The As-Li pair (As$_{\mathrm{N}}$–Li$_{\mathrm{Ga}}$) in gallium(III) nitride (charge -1, spin 1/2, about C3v symmetry, nucleus: Ga with 4 N at 1.89 to 1.97 Å, 3.57 Å from the atom with the most spin, mean of 6 alike) was studied in r2SCAN on HSE06 geometries (remark: the isotropic part lacks core polarization; in a test radical the isotropic part was over 25% off the all-electron value), where its A$_{iso}$(⁶⁹Ga) equals -16.8 MHz and its dipolar hyperfine coupling T(⁶⁹Ga) (A∥ = A$_{iso}$ + 2T) equals 0.31 MHz.